First-principles data

[PBE0-D3(BJ)] gaseous [BMe2(OH)]2: through-space distance between the two central atoms = 4.443 Å